Calculated properties

clean amorphous HfO2 after replacing O with 2 Cl at 0.8 nm⁻², recoil ejection of HfCl from the surface, HfCl with its shared ligands kicked outward normal to the surface, its Hf bonded to 5 surface O atoms and its Cl atoms making 1 bonds to surface Hf, Hf 1.50 Å under the uppermost atom, 1.19 nm², 0 K
functional: PBEsol on r2SCAN geometries
remark: not checked against measurements; a learned potential made the glass
frozen-atom removal energy (to take neutral HfCl far away with every atom frozen): 20.64 eV

Si(111), with one H on each top Si atom, then modified (added H: 10.4 per nm²), recoil ejection of H from the surface, kick along the outward normal to the H atom, which has 1 H-Si bond to the surface and is outermost, 1.15 nm² cell at 0 K
functional: r2SCAN
remark: this method missed its lab check on differences between elements' cohesive energies
frozen-atom removal energy (to take neutral H far away with every atom frozen): 3.66 eV